Simulation summary

- adsorbate-free hexagonal-phase La2O3(0001), ordered monolayer of the phosphonic acid C18H39O3P (R-PO(OH)2 → RPO3H* + H*, R = octadecyl, H* on a surface anion), surface density 3.74 molecules per nm², 2 in each cell: rev-vdW-DF2 (remark: protons moved, so the layer isn't quite the equation's product; includes a rearrangement of the surface) number of gauche bonds in the tails 0 per cell, mean number of bonds to the surface 6 per molecule, mean bond length from the molecule's O to the surface's La 2.61 Å
- bare Re(0001), ordered monolayer of the thiol C4H10S (R-SH → RS* + ½ H2, R = butyl), 4.36 molecules per nm², 2 per cell: rev-vdW-DF2 number of gauche bonds in the tails 0 per cell, mean number of bonds to the surface 3 per molecule, mean bond length from the molecule's S to the surface's Re 2.56 Å
- bare tetragonal SrTiO3(001), TiO2-ended, ordered monolayer of the amine C8H19N (R-NH2 → RNH2*, R = octyl), surface density 3.3 molecules per nm², 1 in each cell: rev-vdW-DF2 number of gauche bonds in the tails 0 per cell, mean number of bonds to the surface 1 per molecule, bond length from the molecule's N to the surface's Ti 2.25 Å
- clean RuAl(110) surface, ordered monolayer of the phosphonic acid C11H25O4P (R-PO(OH)2 → RPO3H* + ½ H2, R = 11-hydroxyundecyl), surface density 3.99 molecules per nm², 1 in each cell: rev-vdW-DF2 (remark: r2SCAN+rVV10's magnetism here may be an artefact) number of gauche bonds in the tails 0 per cell, mean number of bonds to the surface 2 per molecule, bond length from the molecule's O to the surface's Al 1.91 Å, bond length from the molecule's O to the surface's Ru 2.19 Å
- pristine (111) facet of Pt, ordered monolayer of the amine C10H6F17N (R-NH2 → RNH2*, R = 1H,1H,2H,2H-perfluorodecyl), surface density 2.5 molecules per nm², 1 in each cell: rev-vdW-DF2 number of gauche bonds in the tails 0 per cell, mean number of bonds to the surface 1 per molecule, bond length from the molecule's N to the surface's Pt 2.14 Å
- clean TiN(100) surface, ordered monolayer of the sulfonic acid C4H10O3S (R-SO3H → RSO3* + ½ H2, R = butyl), surface density 3.2 molecules per nm², 2 in each cell: rev-vdW-DF2 number of gauche bonds in the tails 0 per cell, mean number of bonds to the surface 2 per molecule, mean bond length from the molecule's O to the surface's Ti 2.10 Å
- hydroxylated α-Al2O3(1-102), with 4.1 terminal OH and 4.1 bridging OH per nm², ordered monolayer of the aminosilane C14H16F17NSi (O-H* + R-SiMe2(NMe2) → O-SiMe2R* + HNMe2, R = 1H,1H,2H,2H-perfluorodecyl), 2.05 molecules per nm², 1 per cell: rev-vdW-DF2 number of gauche bonds in the tails 0 per cell, mean number of bonds to the surface 1 per molecule, bond length from the molecule's Si to the surface's O 1.65 Å
- clean AlN(10-10) surface, ordered monolayer of the thiol C11H24S (R-SH → RS* + H*, R = undecyl, H* on a surface anion), surface density 3.24 molecules per nm², 1 in each cell: rev-vdW-DF2 number of gauche bonds in the tails 0 per cell, mean number of bonds to the surface 2 per molecule, mean bond length from the molecule's S to the surface's Al 2.47 Å
- bare Al(111), ordered monolayer of the phosphonic acid C12H27O3P (R-PO(OH)2 → RPO3* + H2, R = dodecyl), 3.63 molecules per nm², 1 per cell: rev-vdW-DF2 number of gauche bonds in the tails 0 per cell, mean number of bonds to the surface 3 per molecule, mean bond length from the molecule's O to the surface's Al 1.85 Å
- (001) face of bare monoclinic ZrO2, ordered monolayer of the alcohol C18H38O (R-OH → RO* + H*, R = octadecyl, H* on a surface anion), surface density 2.48 molecules per nm², 2 in each cell: rev-vdW-DF2 number of gauche bonds in the tails 0 per cell, mean number of bonds to the surface 2 per molecule, mean bond length from the molecule's O to the surface's Zr 2.17 Å